First-principles data

With HSE06, we obtain for Ba3MgGe2 (Ibam) an average volume per atom of 35 Å³ per atom.

Calculations on a Ge-for-As substitution (9-fold site) in As4 Ca1 Rh6 (P-6m2) (1 in 12) with PBEsol yield a substitutional energy of -0.4 eV.

Calculations on a (001)-oriented Mg1 Te2 Zn1 surface (Pnma) (11.5 Å film) with N12-SX yield a calculated minimum direct band gap of 2.649 eV.

With r2SCAN, we obtain for a neutral vacant Hf site (site 3 of 3) in C7 Hf6 V1 (C2/m) (42-atom cell, from the pure elements) a formation enthalpy of 8.4 eV.

Calculations on a neutral H interstitial in As2 Rb3 (C2/c) (30-atom cell, As-rich) with LDA (remark: doubtful: it includes the strain energy of another functional's geometry) yield a formation enthalpy of -0.4 eV.

Calculations on Ag1 Cs3 K2 Sb2 (R-3m) with r2SCAN yield a cell parameter a of 6.267 Å and a lattice parameter c of 29.52 Å.

Calculations on the (0001) surface of ErH3O3 (P63/m) (5.2 Å film) with PBEsol (remark: not the ground state) yield a distance between the top and bottom atomic planes of the slab of 4.782 Å and a closest atom–atom distance of 0.973 Å.

Calculations on a (11-20) surface slab of Cd2 Hg1 Mg1 Te4 (about 9 Å thick, with Se for the outermost Te) with r2SCAN yield an EA of 4.2 eV.

Calculations on the (11-20) surface of La2AgIn3 (P3m1) (7.3 Å film) with r²SCAN+SOC (remark: doubtful: it includes the strain energy of another functional's geometry) yield a surface energy σ of 1.0 J m⁻².

With HSE06, we obtain for a (100)-oriented Ir1 O4 Ta1 surface (C2/m) (17.8 Å film) a mean nearest-neighbor separation of 1.924 Å, a distance between the top and bottom atomic planes of the slab of 16.63 Å and a closest atom–atom distance of 1.777 Å.

Calculations on a Ni-for-Co substitution in Co1 Y2 Zn1 (Fm-3m) (1 in 8) with r²SCAN+rVV10 yield a substitutional energy of -0.8 eV.

With PBEsol, we obtain for a neutral Ti-on-Al antisite in Al1 C3 Hf1 Ti5 (R3m) (40-atom cell) a DOS near E_F (about ±0.4 eV) of 0.613 states/eV per atom.

Calculations on Ga3 Ge1 Ir1 Sc1 Sn1 Y2 (Pm) with LDA (remark: doubtful: it includes the strain energy of another functional's geometry) yield an E_form of -0.8 eV/atom.

With vdW-DF, we obtain for IrCo2Al4 (R-3m) a DOS near E_F (about ±0.2 eV) of 0.647 states/eV per atom.

Calculations on the (100) surface of Ca2CdSb2 (Pnma) (10.7 Å film) with HSE06 yield an E_vac − E_VBM of 3.4 eV.

With PBEsol, we obtain for the (100) surface of YPd3Au4 (Immm) (7.9 Å film) a surface energy σ of 1.5 J m⁻².

Calculations on a Pb-for-Cu substitution in wurtzite-stannite Cu2ZnGeS4 (1 in 8) with HSE06 (remark: doubtful: a missing or small moment may come from starting with too little spin, or none) yield a calculated widest gap in the density of states around E_F of 1.298 eV and a calculated occupied-unoccupied gap of 0.000 eV. When undoped Cu2ZnGeS4 (orthorhombic, Pmn21) is measured, the band gap is 2.04 eV.

With r²SCAN+SOC, we obtain for a (001)-oriented Mo3 N1 Pd2 surface (P4132) (8.5 Å film) a vacuum work function of 4.3 eV.

Calculations on Cd5 Ru1 Zn1 (Immm) with r2SCAN yield a volumetric mass density of 8.773 g/cm³, a mean nearest-neighbor separation of 2.878 Å, a cell parameter a of 5.750 Å, a unit-cell edge length b of 5.917 Å, a lattice parameter c of 8.106 Å and a mean separation ⟨d⟩ between zinc and its 10 closest neighbors of 2.888 Å.

With PET-OMAD-S+D3(BJ) (machine-learned potential), we obtain for an atomically thin sheet of Bi1 Sb1 Sc2 Te6 (Cm) (2 layers) an energy of cleavage of 0.7 J m⁻².

With PBEsol, we obtain for a neutral Se vacancy (next to 1 Cr and 2 Nb) in a sheet of NbCr2Se6 (27-atom cell) a DOS near E_F (about ±0.4 eV) of 0.481 states/eV per atom, a spin polarization near the Fermi level of 14.93 %, a total spin moment per cell of 10.78 μ_B and a maximum site-projected spin moment of 2.482 μ_B.

With HSE06, we obtain for a Sc-for-Y substitution in rock-salt YN (Fm-3m) (1 in 16) (remark: doubtful: it includes the strain energy of another functional's geometry) a substitutional energy of 0.0 eV.

With PBEsol, we obtain for Sn substituting for Mg in Mg2C3 (Pnnm) (1 in 12) a calculated widest gap in the density of states around E_F of 1.439 eV and a calculated occupied-unoccupied gap of 1.439 eV.

Calculations on a (001)-oriented In1 La3 Sn3 surface (C2/m) (14.7 Å film) with vdW-DF-cx (remark: doubtful: it includes the strain energy of another functional's geometry) yield a surface energy σ of 1.0 J m⁻².